Calculated properties

compound & functional & ideal work of separation [J/m²] & minimum interfacial distance [angstrom] & contact potential difference [eV] \\
\hline
Cu (110) covered by Ir$_2$Si (010), coincidence cell 4 & r2SCAN+rVV10 & 3.61 & 2.28 & 0.684 \\
P63/mmc Mg(0001) on Pnma IrSi(010) & r2SCAN+rVV10 & 3.00 & 2.57 & -1.16 \\